TaNbHf₂Se₆Te₂ [P3m1] | r²SCAN+rVV10 | energy of formation -1.1 eV per atom
InSnO₃ [P3̄1m] | r2SCAN | bulk modulus 92 GPa
Gd₂Li₂In [P4/mbm] | PBEsol | elastic constant C13 23.86 GPa | elastic constant C33 68.47 GPa | elastic constant C44 23.15 GPa | largest spin moment on one atom 7.289 μB | Poisson's ratio (Hill average) 0.316
Mo₃WSe₁₂ [Cm] | LC-ωPBE | onset of strong absorption (10 per μm) 5.047 eV | reflectance at 589 nm 20.09 % | refractive index at 589 nm 2.625 | extinction coefficient at 589 nm 0.000 | refractive index at 193 nm 3.687 | extinction coefficient at 193 nm 2.140
Ni₂AgS₄ [P2/m], at 6 GPa | PBEsol | volume 15 Å³ per atom
1T-NbS₂ | GFN1-xTB (tight binding) | density of states within about 0.2 eV of the Fermi level 1.106 states/eV per atom | mean Fermi velocity 2.082 10⁵ m/s | shear modulus (Hill average) 32.76 GPa | Young's modulus (Hill average) 86.44 GPa | energy relative to the R3m structure 18.53 meV/atom | Poisson's ratio (Hill average) 0.319
SiO₂ [P2₁], +1.5% shear strain between [100] and [010] | PBEsol | mean electron mass 0.55 electron masses [measured: SiO2 (amorphous): electron mass 0.5 m_e (film, tunnelling effective mass, thermally grown thin oxide, Fowler-Nordheim tunnelling)]
Zn3SnS4 [Pm-3m] | PBEsol | density of states within about 0.2 eV of the Fermi level 0.180 states/eV per atom | shear modulus (Hill average) 39.93 GPa | Young's modulus (Hill average) 103.5 GPa | elastic constant C11 146.0 GPa | elastic constant C12 53.79 GPa | elastic constant C44 36.26 GPa